DFT results

Calculations on the (010) surface of BaN2 [C2/c] (6.5 Å film) with optB88-vdW yield a surface formation energy of 0.83 J m⁻².
With PBEsol, we obtain for a neutral Cl interstitial in Na2CdCl4 [Pbam] (28-atom cell) a greatest distance moved by any host atom of 0.280 angstrom.
Calculations on rock-salt MgS with PBE+D3 yield a calculated maximum gap around the Fermi energy of 2.716 eV and a calculated energy gap between occupied and unoccupied states of 2.716 eV.
Calculations on the (001) surface plane of Fe [Fm3̄m, #225] (3.4 Å slab) with PBE (remark: doubtful) yield a surface formation energy of 3.25 J m⁻². In experiments on Fe (δ, Im-3m), the mean surface energy is 2.08 J/m² (at the melting point).